DFT results

According to vdW-DF-C09, Ba1 Cs1 I3 (Pnma) (remark: doubtful: a label or description may not fit the structure that was computed) has a direction-averaged hole mass mh (harmonic mean) of 1.043 m_e.
According to PBEsol0, a neutral missing La atom (VLa) in Ga1 La1 Te3 (P3m1) (35-atom simulation cell) has a net spin magnetisation per cell of 1 μ_B and a maximum spin magnetic moment on a single atom of 0.283 μ_B.